DFT results

## GdErV2O8 (I-4m2)
DFT-PBE results
magnetic moment: 0.8 μ_B/atom